Computed values

Sr5InAl8 (R-3m), Ba substituting for Sr (18-fold site), 1 in 20; GGA-PBEsol; density of states within about 0.4 eV of the Fermi level: 0.474 states/eV per atom